At the RPBE on rescaled r²SCAN geometries level, the C_i defect in trimolybdenum silicide (Pm-3n) (lowest-energy site, C coordinated by 1 Si and 1 Mo, C from CH4 with H2 as by-product) (remark: not checked against measurements) shows a solution energy E_sol excluding zero-point energy of 4.80 eV and an impurity solution energy after r2SCAN zero-point correction of 4.25 eV.